Simulation summary

Within r²SCAN, Ba2Pb (Pnma) is found to have a r2SCAN electronic dielectric constant of 18.01.
Within r²SCAN+rVV10, Cs₂ZnSiS₄ (#5) is found to have an atomic volume of 29.5 Å^3/atom.
Within r²SCAN, Ta₂FeCo₃Al₂ (#115) is found to have an atomic volume of 12.9 Å^3/atom.
La₂OsIr₃Si₄ (#21) was studied in GGA-PBE, where its atomic volume equals 17.9 Å^3/atom.
As measured, Rb2O2 (Immm) has a density of 3.8 g/cm³ (orthorhombic, 298 K). Within r²SCAN+rVV10, Rb₂O₂ (#71) is found to have a density of 3.92 g/cc, an E_compound − E_competing phases of -105 meV per atom and a cohesive energy per atom of 3.02 eV/atom.
Within HSE06, Rb6SnI10 (P-31c) is found to have a calculated E_gap of 1.44 eV.
Within r²SCAN, Na₃PSe₄ (#114) is found to have a r2SCAN electronic dielectric constant of 4.65.
InSiI5 (P1) was studied in r²SCAN+rVV10, where its ΔEf equals -0.46 eV/atom.
Within r²SCAN, YRhGa (Pnma) is found to have a rigidity modulus of 28 GPa and a modulus of elasticity in tension of 79 GPa.
UFe₂Si₂ (#139) was studied in r²SCAN, where its ΔEf equals -0.42 eV/atom.
Within r²SCAN+U, Na₂FeO₃ (#15) is found to have a ΔEf of -1.60 eV/atom.
BaTiFeAs2 (I-4m2) was studied in r²SCAN, where its magnetization M equals 0.40 μ_B/atom.
In(OH)₃ (#9) was studied in r²SCAN+rVV10, where its E_compound − E_competing phases equals 20 meV per atom.
Within r²SCAN, Na3TiSb2 (Ibam) is found to have a density of 3.46 g/cc, an E_compound − E_competing phases of 26 meV per atom and a cohesive energy per atom of 2.74 eV/atom.
CePdF₆ (#225) was studied in r²SCAN (remark: the magnetic order is undecided), where its maximum local magnetic moment equals 1.38 Bohr magnetons, its saturation magnetic polarisation Js equals 0.15 T and its magnetic energy difference ΔE = E_other − EFM (lowest-energy other order) equals 0.0 meV per magnetic atom.
VNiAs (#189) was studied in r²SCAN, where its magnetization M equals 0.00 μ_B/atom.